When the reaction ScCl* + F* + SiCl4(g) → ScCl2* + SiFCl3(g) at a top Sc atom (originally bonded to 6 F) on sixfold-coordinated site on ScF₃(100) (cell area 1.62 nm²) is calculated with HSE06-D3(BJ)//r2SCAN+rVV10 (remark: not checked against measurements), the reaction energy for uptake of the ligand is -0.36 eV.

When Au on Si's site in diamond cubic Si [Fd-3m] (net spin 2 μB at charge +1 and 1 μB at charge 0) is calculated with r2SCAN + one-dimensional multiphonon theory with HSE06 coupling (remark: the spin is unsure; a lower electronic state was found; from an extrapolated curve; such values missed their lab check badly, and real capture can be far faster), the hole trapping cross-section at 300 K, direct multiphonon mechanism, trap charge 0 before capture is 8e-15 cm².

We ran r2SCAN (VASP) on germanium on a gallium site at an antiphase domain boundary lying on (110) in GaSb [F-43m] (charge state +1, relative to its bulk site) (remark: not checked against measurements) and found that its E_seg (1.0 Å from the fault midplane, coordinated by 1 Ga + 3 Sb) is -0.267 eV, its E_site at d = 3.3 Å from the fault center (next to 4 Sb) is 0.011 eV and its E_site at d = 5.4 Å from the fault center (next to 4 Sb) is -0.011 eV.

We ran HSE06-D3(BJ)//r2SCAN+rVV10 on the reaction PH2* → PH* + H* (decomposition of an adsorbed fragment; the group's H moves to a surface Si atom that is two bonds from its site) at two neighbouring top atoms (Si-PH2 and bare Si) on otherwise H-terminated 4H-SiC(0001) (surface supercell of 0.98 nm²) (remark: r2SCAN+rVV10 missed its lab check on barriers) and found that its energy barrier is 0.39 eV and its energy barrier of the reverse step is 0.74 eV.

When the removal of one surface atom as HfF4(g) on surface obtained by adsorbing 15.1 HF per nm² on bare a-HfO₂ (cell area 1.20 nm²) is calculated with HSE06//r2SCAN+rVV10 (remark: not checked against measurements; a rebuilt layer, which a real surface needn't reach; an upper bound; one patch of a glass that a learned potential made), the lowest removal energy found among the sites, with any ligands supplied by the surface is 2.14 eV.

When H_i near the Al₂O₃/4H-SiC(0001) interface (5.2 Å into the 4H-SiC from interface 1, the Si face, (0001), of 4H-SiC against Al2O3, bonded to 1 C + 1 Si at charge +1, bonded to 4 Si at charge -1) is calculated with HSE06 (remark: one site in one model), the net spin magnetic moment in charge state -1 is 0.00 Bohr magnetons, the distance from the H atom to its nearest bonded neighbor, Si, in the -1 charge state is 1.787 Å and the Q(H) from IAO analysis, charge state -1 is -0.31 e.

We ran r2SCAN + defect scattering theory on the Si_Ti defect in Si₂Ti [Cmcm] (remark: not checked against measurements) and found that its Δρ0,avg/c in the dilute limit is 42.3 μΩ cm per at.%, its a-axis residual resistivity per atomic percent in the dilute limit is 28.6 μΩ cm per at.%, its b-axis residual resistivity per atomic percent in the dilute limit is 75.0 μΩ cm per at.% and its c-axis residual resistivity per atomic percent in the dilute limit is 23.2 μΩ cm per at.%.

When BaPb₆Rh₃ [Cmcm] (r2SCAN-optimized geometry with lattice parameters c < a < b) is calculated with LAK, the mean Fermi velocity vF is 5.25 ×10⁵ m/s.

We ran ωB97X-D3(BJ) on the reactant complex of the gas-phase oxidative addition Rh(C2H4)(acac) + HCl → RhH(C2H4)(acac)Cl (singlet; acac: acetylacetonate) and found that its r(Cl–H) of the scissile bond is 1.29 Å, its chlorine-hydrogen bond order from Mayer analysis for the bond that the reaction breaks is 0.93, its d(Rh–Cl) for the bond formed by the reaction is 2.39 Å, its Rh-Cl Mayer bond order (bond formed by the reaction) is 0.42, its d(Rh–H) for the bond formed by the reaction is 2.71 Å and its Rh-H Mayer bond order (bond formed by the reaction) is 0.00.

When a surface W atom (bonded to 10 W, and to 2 C of the adsorbate; 0.2 Å above the adsorbate-free surface's top heavy atom) beside reacted tricarbonyl(2,3-dimethylbutadiene)ruthenium (split into C8H10O2Ru (on W) and CO (on W)) on bare W(110) (coverage 0.88 per nm²) is calculated with r2SCAN+rVV10 (remark: other products may be lower), the shortest W–W bond length is 2.75 Å, the longest W-W bond distance is 3.23 Å, the shortest W–C_ads bond distance is 2.01 Å and the W-C bond length to adsorbate (max) is 2.21 Å.

We ran r2SCAN+rVV10 on polar orthorhombic (Pca21) HfO2 with Nb on 6.25% of the cation sites and N on 3.12% of the anion sites (stress-free, one quasi-random Hf30Nb2O62N2 cell, lowest unconstrained path found for polarization reversal in 32 formula units) and found that its volume per cation site (TS) is 32.78 Å^3 and its theoretical E_gap (at the transition state) is 3.51 eV.

We ran ωB97M-V/SMD//B3LYP-D4 on the fourth transition state in the aqueous cleavage of the Si-N bond of Si(NH2)2(OH)-NHSiH3 (a cluster model of silicon nitride) by HF with acetic acid (3 further explicit waters, etchant at 1 mol/L, its parts already together, associative path; at this point: 2 H transfers) and found that its Wiberg bond index of the Si–N bond to the leaving group is 0.59, its IAO atomic charge at the Si centre is 1.79 e and its net atomic charge of the leaving N from IAO population analysis is -1.07 e.

We ran r2SCAN ΔSCF on HSE06 geometries on a Si atom (bonded to 2 O at 1.62 to 1.65 Å and 2 Si at 2.34 to 2.38 Å; 2.3 Å into the Si from the interface) in a stack of structural model 4 of SiO₂ on (001)-oriented Si (remark: atoms' shifts narrowly missed their lab check; one small model of the interface; the frozen core made Si's shifts 12% too large in test molecules) and found that its Si 2p core-electron binding energy shift (ΔCEBE), with the average inside the silicon set to zero is 1.74 eV.

We ran HSE06 on r2SCAN geometries on an O atom (bonded to 2 In, 1 Ga and 1 Zn; 3.99 Å from the defect) at interstitial H (charge -1; as a hydroxyl; nearest metals Zn at 2.2 Å, Ga at 2.2 Å, Ga at 2.6 Å, Zn at 2.8 Å and In at 3.1 Å) in amorphous InGaZnO4 (remark: such values missed their lab check; a learned potential made the glass; metals trap two of the electrons, and in HSE06 such forms are almost never as stable as charge +1; includes a lasting rearrangement of the glass) and found that its ¹⁷O quadrupolar coupling constant C_Q is 3.52 MHz.

When H₂S adsorbate on monoclinic ZrO₂(001) bearing 7.5 bridging F per nm² from fluorination (0.93 intact molecules per nm²) is calculated with HSE06-D3//r2SCAN+rVV10 (remark: not checked against measurements), the ΔE_ads (negative means binding) is -0.90 eV.

When the gas-phase reaction CH3CH2SH + Si(OCH3)(OSiH3)3 → CH3OH + Si(OSiH3)3(SCH2CH3) (second reactant: a molecular model of a methoxy group; surface modeled: silica) is calculated with r2SCAN-D4//ωB97X-D3(BJ) (remark: not checked against measurements), the H(products) − H(reactants) at 298 K is 57.5 kJ mol⁻¹.